DFT results

amorphous gallium zinc oxide with an atomic Ga:Zn ratio of 5:1, Ga atom (bonded to 4 O at 1.77 to 1.87 Å), defect-free, quenched sample 1 by LAK on r2SCAN geometries (remark: such values missed their lab check; a learned potential made the glass) → quadrupole coupling C_Q of ⁷¹Ga -18.2 MHz
vanadium substituent on the W sublattice of unsupported monolayer 2H-WSe2 by dielectric-dependent range-separated hybrid r2SCAN (remark: such values missed their lab check) → transition level above valence band (+1/0) 0.12 eV, transition level below conduction band (+1/0) 2.46 eV, transition level relative to the vacuum level (+1/0) -5.65 eV, transition level above valence band (0/-1) 0.90 eV, transition level below conduction band (0/-1) 1.68 eV, transition level relative to the vacuum level (0/-1) -4.87 eV
regular Si atom (as a self-trapping site) near the interface of monoclinic HfO2(001) on amorphous SiO2, 0.6 Å into the amorphous SiO2 from interface 1, at a site bonded to 4 O, Fermi level at the VBM of monoclinic HfO2 by hybrid DFT (HSE06) (remark: one site in one model; not checked against measurements) → formation energy from the neutral site as built (charge 0) 0.00 eV
clean Mo(110), reaction SiMe2(nBu)(NMe2) → C8H20NSi* + H* (by C-H scission; SiMe2(nBu)(NMe2) = butyl(dimethylamino)dimethylsilane), 1.12 nm² cell, gas at 10 Pa by transition-state theory on r2SCAN+rVV10 (remark: this method missed its lab check on sticking probabilities; assumes that the H is carried off; crowded by its periodic images) → log10 of the net rate per site in s⁻¹, ignoring competing reactions (150 °C) 4.3, log10 of the net rate per site in s⁻¹, ignoring competing reactions (250 °C) 4.3, log10 of the net rate per site in s⁻¹, ignoring competing reactions (350 °C) 4.2, log10 of the net rate per site in s⁻¹, ignoring competing reactions (450 °C) 4.2
substitutional chlorine impurity (Cl_O) in amorphous In-Ga-Zn-O of composition In:Ga:Zn = 1:4:1, at an O site originally bonded to Ga at 1.83 Å, Ga at 1.92 Å, Ga at 2.15 Å by HSE06 (relaxed in HSE06) (remark: a learned potential made the glass; not checked against measurements; one site in one model; includes a lasting rearrangement of the glass) → transition level below conduction band (+1/-1) -0.51 eV
substitutional fluorine impurity (F_O) in amorphous In-Ga-Zn-O of composition In:Ga:Zn = 1:3:2, at an O site originally bonded to Ga at 1.82 Å, Ga at 1.83 Å, Zn at 1.99 Å, Fermi level at the conduction band minimum, against ½F2 and ½O2 by HISS (remark: a learned potential made the glass; not checked against measurements; one site in one model) → formation energy (charge +1) 0.53 eV
beta-gallium oxide (space group C2/m, No. 12), C(i) center, net spin 0 μB at charge +4 and 1 μB at charge +3 by hybrid DFT (HSE06) (remark: one charge is never the lowest (negative U)) → transition level above valence band (+4/+3) 2.72 eV, transition level below conduction band (+4/+3) 1.49 eV
Al/Co-terminated CoAl(110) with adsorbed Co(CH2CHCH2)(CO) by r2SCAN+rVV10//rev-vdW-DF2 (remark: the same calculation in rev-vdW-DF2 missed its lab check; the slab's lower magnetic state isn't used) → formation energy (against Co(s), CH4(g), H2O(g) and H2(g)) 4.17 eV
nitrogen vacancy near the Si3N4/Si(111) interface, 3.6 Å into the amorphous Si3N4 from interface 2, at a site bonded to 3 Si by HISS (remark: one site in one model; a metastable level in HSE06; the glass itself may hold the carrier; the carrier is trapped on other atoms nearby; not converged with the cell's size; the same calculation in HSE06 missed its lab check) → transition level above valence band of Si (+3/+2) 0.10 eV, transition level above valence band of Si (0/-1) 1.26 eV
Hf2Si2O5N2 with an amorphous structure, reaction Hf-N + H2O → Hf-OH + H-N of one molecule with one Hf-N bond, mean over 3 typical bonds by PBE0-D3(BJ) on r2SCAN+rVV10 geometries (remark: barely checked against measurements; a learned potential made the glass; probably about 0.2 eV too low, to judge by coupled cluster on molecules; the search is unsure in glasses with a metal; many such bonds gave no path; at some sites the attacked bond doesn't fully break; at some sites a higher saddle may lie on the way) → transition-state energy (relative to the free gas and the empty glass) 0.80 eV
reaction Ir(acac)* → Ir(CH3C(O)CC(CH3)O)* + H* on Ir(211), acac: acetylacetonate by rev-vdW-DF2 → C-H distance in the transition state (breaking bond) 1.51 Å, magnitude of the transition state's imaginary frequency (rigid slab) 919 cm-1, net Bader charge on the adsorbate in the transition state -0.27 e, zero-point correction to the forward barrier -0.13 eV
fluorinated anatase TiO2(101) surface bearing 10.3 F per nm², reaction Ti* + 4 F* + 4 CH4(g) → Ti vacancy + Ti(CH3)4(g) + 4 HF(g) at a top Ti atom (originally bonded to 4 O and 2 F), 1.16 nm² cell by HSE06-D3(BJ)//r2SCAN+rVV10 (remark: r2SCAN+rVV10 missed its lab check on which materials etch) → overall reaction energy per atom removed 12.46 eV
a-InGaZnO4 at a low density of 4.75 g/cm³, O atom (bonded to 1 In, 1 Ga and 1 Zn at 1.80 to 2.10 Å), defect-free, quenched sample 2 by HSE06 on r2SCAN geometries (remark: such values missed their lab check; a learned potential made the glass) → quadrupole coupling C_Q of ¹⁷O 3.56 MHz
AgCdSb (space group F-43m, No. 216) by RPBE + Boltzmann transport with electron-phonon scattering (remark: the same calculation in r2SCAN missed its lab check on Hall coefficients for a constant mean free path; without dispersion, so weakly bound layers or chains may lie too far apart; may not be converged) → ordinary weak-field Hall coefficient at 295 K (negative if electron-like) 0.203 ×10⁻¹⁰ m³/C, phonon-limited Hall mobility at 295 K 0.50 cm²/(V s)
(111) CaF2, reaction Ca* + F* + Al(CH3)3(g) → Ca(CH3)* + AlF(CH3)2(g) at a top Ca atom (originally bonded to 7 F), 1.52 nm² cell by rev-vdW-DF2//r2SCAN+rVV10 (remark: not checked against measurements) → reaction energy of the ligand's uptake 1.04 eV
interstitial H at the interface between SiO2 and Si0.75Ge0.25(110) strained to the Si lattice, 5.2 Å into the amorphous SiO2 from interface 2, bonded to 1 O at charge +1, bonded to 1 Si at charge -1 by hybrid DFT (HSE06) (remark: one site in one model; one charge is only metastable; its depth differs with its charge; this method missed its lab check) → transition level above valence band of Si0.75Ge0.25 (+1/0) 1.69 eV, transition level below conduction band of Si0.75Ge0.25 (+1/0) -0.80 eV, transition level above valence band of amorphous SiO2 (+1/0) 5.55 eV, transition level below conduction band of amorphous SiO2 (+1/0) 1.92 eV, transition level above valence band of Si0.75Ge0.25 (+1/-1) 1.02 eV, transition level below conduction band of Si0.75Ge0.25 (+1/-1) -0.13 eV
Si(111) with a monolayer of Cl in on-top sites (one per top-layer Si), recoil ejection of SiCl from the surface, kick along the outward normal to the group SiCl as a whole, which has 3 Si-Si bonds to the surface and whose Si lies 2.06 Å below the highest atom, 1.15 nm² cell at 0 K, one trajectory after a recoil of 8.435 eV by r2SCAN molecular dynamics → gain in potential energy (at 140.08 fs) 6.80 eV
a-Al2O3 with a surface OH coverage of 7.2 per nm², MoO2Br2 adsorbed on a full inhibitor layer of acetylacetone (enol) (bound by Hacac + OH* → C5H7O2* + H2O; 3.6 per nm²), less one molecule per cell,, 1.11 nm² cell by r2SCAN+rVV10 (remark: not checked against measurements; one patch of a glass that a learned potential made; the slab has a lower form) → molecular adsorption energy (negative if bound) -1.10 eV
monoclinic zirconia, O(i) center, charge +1, spin 1/2, about C1 symmetry, nucleus: O with 1 O at 1.36 Å and 3 Zr at 2.19 to 2.79 Å, part of the defect and with the most spin by r2SCAN on HSE06 geometries (remark: this charge is never the stable one; in a test radical the isotropic part was over 25% off the all-electron value) → isotropic ¹⁷O hyperfine coupling a -68.0 MHz, axial ¹⁷O hyperfine coupling b (A∥ = a + 2b) -93.7 MHz
bare Al(111), C atom (in C6H18HfN3; bonded to 3 H and N; one of 6 alike) of the adsorbed product of the step Hf(NMe2)4 → Hf(NMe2)3* + NMe2*, coverage 0.91 per nm² by r2SCAN ΔSCF on r2SCAN+rVV10 geometries (remark: its lab check passed, but had no case like this; the product may have lower forms; the hole is probably overscreened in this small cell; a charge-transfer final state, so the main line may lie higher) → core-level C 1s binding energy (from the Fermi level, calibrated to one measured line) 286.24 eV
OH overlayer on Pt(111), 1.29 nm² cell by rev-vdW-DF2 → mean formation energy per adsorbate (17.1 per nm², against H2O(g) and H2(g)) 0.77 eV
B4 zinc oxide, C(O) center, charge +1, spin 3/2, about C3v symmetry, nucleus: Zn with 3 O at 1.93 Å and 1 C at 2.17 Å, 2.17 Å from the atom with the most spin by DD-PBE0 on HSE06 geometries (remark: this charge is never the stable one; the isotropic part lacks core polarization) → isotropic ⁶⁷Zn hyperfine coupling a -4.08 MHz, axial ⁶⁷Zn hyperfine coupling b (A∥ = a + 2b) 4.17 MHz
Cl atom transfer from adsorbed SiCl3CH3 to the Si-terminated C54-TiSi2(111) surface, leaving SiCl2CH3* by RPBE//rev-vdW-DF2 (remark: the reactant is unbound in this method, so this means little) → activation barrier from the adsorbed reactant 1.05 eV
wurtzite BeO (space group P63mc), vacancy of Be, in its lowest form at each charge by DD-r2SCAN (remark: not checked against measurements) → lowest principal value of the elastic dipole (positive if it expands the crystal) (charge 0) 2.7 eV, middle principal value of the elastic dipole (positive if it expands the crystal) (charge 0) 3.6 eV, highest principal value of the elastic dipole (positive if it expands the crystal) (charge 0) 7.6 eV